Computed values

Task: estimate the r2SCAN result for C1 Mo1 Si1 Ti1 (R3m, rhombohedral) (+3.6% shear strain between [11-20] and [1-100]).
Answer: mean nearest-neighbour distance 2.231 Å, minimum distance from Ti to its nearest neighbors 2.090 Å and longest Ti–neighbour distance in the first coordination sphere 2.107 Å

Q: What does PBE give for BaIrO3 (Pm-3m)?
A: The DOS near E$_F$ (about ±0.2 eV) is 0.937 states/eV per atom, the G$_{VRH}$ is 56.95 GPa, the Hill Young's modulus E$_H$ is 152.8 GPa, the elastic stiffness c11 is 213.9 GPa, the elastic stiffness c12 is 133.9 GPa and the elastic stiffness c44 is 72.16 GPa.

Q: What does PET-MAD-S 1.6+D3(BJ) (machine-learned potential) give for wurtzite gallium arsenide?
A: The G$_{VRH}$ is 40.84 GPa, the Hill Young's modulus E$_H$ is 101.6 GPa, the elastic stiffness c11 is 126.1 GPa, the elastic stiffness c12 is 43.41 GPa, the elastic stiffness c13 is 27.36 GPa and the elastic stiffness c33 is 147.6 GPa.
In experiments on GaAs (phase not stated), the shear modulus is 46.6 GPa (isotropic average). In experiments on GaAs (zincblende, F-43m), the Young's modulus is 120.4 GPa (isotropic polycrystal average).

Q: What does rev-vdW-DF2 give for BiCrS2Br2 (Pmm2)?
A: The magnetic moment per atom is 0.50 Bohr magnetons per atom.